gaseous Ru(C2H5)(tmm)I(CO)2 (tmm: trimethylenemethane) was studied in ωB97X-D3(BJ) (remark: a species has a lower, rearranged form), where its dipole moment μ equals 5.19 D.